Q: What does HSE06 give for Ca on Si's site in 4H-SiC (P63mc) (4H polytype, charge +1, spin 3/2, on the quasi-cubic site of Si, about Cs symmetry, nucleus: C with 3 Si at 1.85 to 1.86 Å and 1 Ca at 2.25 Å, with the most spin, mean of 2 alike) (remark: a state with opposed spins is lower; the ground state is unsure)?
A: The principal ¹³C hyperfine value (smallest in size) is -1.11 MHz, the principal ¹³C hyperfine value (middle in size) is -1.13 MHz, the principal ¹³C hyperfine value (largest in size) is 53.8 MHz and the core-polarization part of the isotropic ¹³C hyperfine coupling is -21.0 MHz.